Computed values

Within PBEsol, ilmenite-type MgMnO3 is found to have an electron effective mass m* of 4.54 m₀.
Within rev-vdW-DF2, SnSiSSe3 [P3m1] is found to have an electron effective mass m* of 0.35 m₀.